formula, case, method, remark, result, lab value
"CoSi on Si(001), with segregated Bi", -, r²SCAN with HSE06 band edges, this method failed its lab check, electron barrier 0.44 eV; hole barrier 0.68 eV, -
3C-SiC(100) covered by ReSi, -, r²SCAN with HSE06 band edges, this method failed its lab check, electron barrier 0.53 eV; hole barrier 1.69 eV, -
Si(100) covered by La5Si3, -, r²SCAN with HSE06 band edges, this method failed its lab check, electron barrier 0.24 eV; hole barrier 0.88 eV, -
Fm-3m TaN(100) on Fm-3m ZrO2(111), -, r²SCAN+rVV10 with HSE06 band edges, this method failed a lab check: a barrier's change between two metals on one substrate, electron barrier 0.24 eV; hole barrier 4.76 eV, -
ScNi on 4H-SiC(000-1), -, r²SCAN with HSE06 band edges, this method failed its lab check, electron barrier 1.12 eV; hole barrier 2.02 eV, -
GaN channel with an amorphous Ti0.9B0.1O1.95 dielectric, -, r²SCAN with hybrid band edges, a learned potential made the glass; this method failed a lab check: barrier for electrons, electron barrier 0.529 eV, -
GaN channel with an amorphous Be2Y2O5 dielectric, -, r²SCAN with hybrid band edges, a learned potential made the glass; this method failed a lab check: barrier for electrons, electron barrier 1.936 eV, -
Pnma PtSi(011) on P63/mmc BaNiO3(10-10), -, r²SCAN+rVV10 with HSE06 band edges, this method failed a lab check: a barrier's change between two metals on one substrate, electron barrier 0.55 eV; hole barrier 2.64 eV, -
"Si(111) covered by MoSi2, with As segregated at the interface", -, r²SCAN with HSE06 band edges, this method failed its lab check, electron barrier 0.53 eV; hole barrier 0.59 eV, -
BP(110) covered by V3Si, -, r²SCAN with HSE06 band edges, this method failed a lab check: a barrier's change between two contacts on one III–V crystal; this method failed a lab check: a barrier's change between two nitrides or other such compounds on Si or Ge, electron barrier 1.30 eV; hole barrier 0.65 eV, -
hexagonal WC(10-10)/hexagonal BeO(11-20), -, r²SCAN+rVV10 with HSE06 band edges, this method failed a lab check: a barrier's change between two metals on one substrate, electron barrier 5.00 eV; hole barrier 4.60 eV, -
I4/mmm Y2BiO2(001) on F-43m GaP(100), -, r²SCAN+rVV10 with HSE06 band edges, this method failed a lab check: a barrier's change between two metals on one substrate, electron barrier 1.26 eV; hole barrier 0.95 eV, -
AlN(000-1) covered by Sc3Si5, -, r²SCAN with HSE06 band edges, this method failed its lab check, electron barrier 1.91 eV; hole barrier 3.70 eV, -
Pb on Ge(001), -, r²SCAN with HSE06 band edges, -, electron barrier 0.67 eV; hole barrier -0.02 eV, "Pb on Ge: Schottky barrier for electrons 0.38 eV (300 K, n-type)"
Nb(110) on a ZrO2-ended BaZrO3(001) substrate, -, r²SCAN+rVV10 with HSE06 band edges, -, electron barrier 0.88 eV, -
ZnTe(110) covered by Pb, -, r²SCAN with HSE06 band edges, this method failed a lab check: a barrier's change between two contacts on one III–V crystal; this method failed a lab check: a barrier's change between two nitrides or other such compounds on Si or Ge, electron barrier 1.18 eV; hole barrier 0.78 eV, -
CsCl-type ThTe(110)/cubic CdSe(110), -, r²SCAN+rVV10 with HSE06 band edges, this method failed a lab check: a barrier's change between two metals on one substrate, electron barrier -0.37 eV; hole barrier 1.76 eV, -
"NiSi2 on Si(110), with segregated F", -, r²SCAN with HSE06 band edges, this method failed its lab check, electron barrier 0.33 eV; hole barrier 0.79 eV, -
single-layer WSSe (Se side down) contacted by Td-WTe2, -, r²SCAN+rVV10 with HSE06 band edges, "this method failed a lab check: a barrier's change between two contacts, against spectra", electron barrier 1.227 eV; hole barrier 0.703 eV, -
Pm-3m ScAl3(100) on R-3m CaCN2(01-12), -, r²SCAN+rVV10 with HSE06 band edges, this method failed a lab check: a barrier's change between two metals on one substrate, electron barrier 1.56 eV; hole barrier 3.29 eV, -
Cmcm NbB(010) on Pnma YScO3(001), -, r²SCAN+rVV10 with HSE06 band edges, this method failed a lab check: a barrier's change between two metals on one substrate, electron barrier 2.12 eV; hole barrier 4.18 eV, -
Pt3Sn(111) on a Nb2O5(110) substrate, -, r²SCAN+rVV10 with HSE06 band edges, -, electron barrier 1.53 eV, -
AlP(001) covered by Y3Si5, -, r²SCAN with HSE06 band edges, this method failed a lab check: a barrier's change between two contacts on one III–V crystal; this method failed a lab check: a barrier's change between two nitrides or other such compounds on Si or Ge, electron barrier 0.45 eV; hole barrier 1.81 eV, -
N substituting for Si at the C49-TiSi2(131)/Si(111) interface, 1.3×10¹⁴ atoms/cm², r²SCAN, another sort of site lies lower; a nearly equal site gives another shift; an idealized interface; this method failed its lab check, electron barrier 0.72 eV; hole barrier 0.06 eV, -
orthorhombic PdSi(111)/cubic ZrO2(111), -, r²SCAN+rVV10 with HSE06 band edges, this method failed a lab check: a barrier's change between two metals on one substrate, electron barrier 1.26 eV; hole barrier 3.74 eV, -
single-layer PtTe2 contacted by Mo(110), -, r²SCAN+rVV10 with HSE06 band edges, "this method failed a lab check: a barrier's change between two contacts, against spectra", electron barrier 1.013 eV; hole barrier -0.362 eV, -
AlN(10-10) covered by Ag, -, r²SCAN with HSE06 band edges, this method failed its lab check, electron barrier 2.98 eV; hole barrier 2.63 eV, -
rutile IrO2(110)/tetragonal InGaSb2(001) [zincblende (100)], -, r²SCAN+rVV10 with HSE06 band edges, this method failed a lab check: a barrier's change between two metals on one substrate, electron barrier 0.33 eV; hole barrier -0.22 eV, -
InGaP2(110) covered by Ni2Si, -, r²SCAN with HSE06 band edges, this method failed a lab check: a barrier's change between two contacts on one III–V crystal; this method failed a lab check: a barrier's change between two nitrides or other such compounds on Si or Ge, electron barrier 0.95 eV; hole barrier 0.79 eV, -
Pt(001) on a MgGa2O4(001) substrate, -, r²SCAN+rVV10 with HSE06 band edges, -, electron barrier 2.19 eV, -
I41md TaAs(001) on P3121 GeO2(10-11), -, r²SCAN+rVV10 with HSE06 band edges, this method failed a lab check: a barrier's change between two metals on one substrate, electron barrier 0.27 eV; hole barrier 5.17 eV, -
c-BN(110) covered by NbIr, -, r²SCAN with HSE06 band edges, this method failed its lab check, electron barrier 3.10 eV; hole barrier 2.68 eV, -